{"compound": "D1a Ni₄Mo", "method": "r2SCAN meta-GGA", "Mo 4d PDOS per atom integrated over occupied states": 5.4, "centroid of the occupied Mo 4d PDOS (EF = 0) [eV]": -3.36, "Ni 3d PDOS per atom integrated over occupied states": 8.8, "centroid of the occupied Ni 3d PDOS (EF = 0) [eV]": -2.07}